Calculated properties

crystal & space group & system & functional & remark & result \\
\hline
tetragonal LaBiGa2O6 & No. 121 & - & HSE06 & - & calculated smallest direct gap 3.746 eV \\
orthorhombic Mg2ScTa & No. 25 & (001) biaxial strain, ε = +1.6% & PBEsol & - & longest distance from Sc to its first shell of neighbours 3.200 Å; strain normal to the (001) plane -1.463 % \\
monoclinic Zn4Se2STe & No. 6 & +1.5% biaxial strain in (010), no Poisson relaxation & Stillinger-Weber (force field) & - & energy relative to the unstrained cell 5.736 meV/atom; mean in-plane stress, positive in tension 2.521 GPa \\
rhombohedral ordered Ga0.5In0.5 & No. 166 & - & PBEsol & - & density of states within about 0.2 eV of the Fermi level 0.361 states/eV per atom; mean Fermi velocity 14.13 10⁵ m/s \\
W2MoN3 & Amm2 & -1% biaxial strain in the (001) plane & r²SCAN & - & longest distance from Mo to its first shell of neighbours 2.225 Å; strain normal to the (001) plane 0.708 % \\
SnSi2Ge3 & P3m1 & -1% uniaxial strain along [0001] & r²SCAN & - & energy relative to the unstrained cell 1.132 meV/atom; uniaxial stress, positive in tension -1.535 GPa \\
hexagonal TiSiC2 & No. 186 & uniaxially strained by -1.5% along [0001] & PBE & - & static dielectric constant 19 \\
Zr3N4 & I-43d & - & r2SCAN+rVV10 & - & hole mass (harmonic mean over directions) 1.256 m_e \\
rhombohedral Sc2In2AlN5 & No. 160 & - & MACE-MPA-0 (machine-learned potential) & - & formation energy -0.9 eV per atom \\
PbH2 & P42/mnm & at 16 GPa & PET-MAD-S 1.6 (machine-learned potential) & doubtful: it relaxed to a cell whose proportions differ from the given one's by over 8%; without LO-TO splitting & highest zone-center phonon frequency 1459 cm⁻¹ \\
tetragonal CrFePt2 & No. 123 & - & PBEsol & - & density of states within about 0.4 eV of the Fermi level 1.013 states/eV per atom; largest spin moment on one atom 2.773 μB \\
monoclinic V2TaAsS6 & No. 8 & - & MACE-MPA-0 (machine-learned potential) & doubtful: it includes the strain energy of another functional's geometry & formation energy -0.7 eV per atom \\
GeSn2ZnO4 & P4mm & - & rev-vdW-DF2 & - & volume 17 Å³ per atom \\
B2AsSb & P-4m2 & +1% biaxial strain in the (001) plane & LDA & - & calculated smallest direct gap 0.821 eV \\
cubic ScAg3C & No. 221 & - & r²SCAN & - & density of states within about 0.2 eV of the Fermi level 0.786 states/eV per atom \\
PbSi2C2Sn & P3m1 & -1.2% uniaxial strain along [0001] & rev-vdW-DF2 & doubtful & density of states within about 0.4 eV of the Fermi level 0.257 states/eV per atom; energy relative to the unstrained cell 0.703 meV/atom \\
orthorhombic Mn2PtNi & No. 47 & +1.5% biaxial strain in (001), no Poisson relaxation & LDA & doubtful; without LO-TO splitting & highest zone-center phonon frequency 292 cm⁻¹ \\
tetragonal Ni2MnFe & No. 123 & - & PET-OMat-S (machine-learned potential) & - & formation energy 0.0 eV per atom \\
orthorhombic Ta3CrO8 & No. 71 & - & LDA & - & density of states within about 0.4 eV of the Fermi level 0.344 states/eV per atom; spin polarisation near the Fermi level -29.92 %; largest spin moment on one atom 2.582 μB \\
tetragonal Hf2CN & No. 123 & - & SevenNet-l3i5 (machine-learned potential) & - & elastic constant C44 136.3 GPa \\
hexagonal WAsI & No. 187 & - & rev-vdW-DF2 & - & density of states within about 0.2 eV of the Fermi level 0.882 states/eV per atom \\
orthorhombic ordered Mg0.25Zn0.75Cl2 & No. 71 & - & HSE06@PBE & - & calculated smallest direct gap 4.397 eV \\
monoclinic Tm4MnS7 & No. 8 & - & PBE & 4f levels left out & calculated gap between filled and empty bands at the mesh's k-points, which can be wider than the band gap (0 if under 0.1 eV) 0.69 eV \\
SrPbTi2O6 & Pmm2 & -1.5% biaxial strain in the (010) plane & CHGNet 0.3.0 (machine-learned potential) & - & energy relative to the unstrained cell 2.598 meV/atom; mean in-plane stress, positive in tension -2.148 GPa \\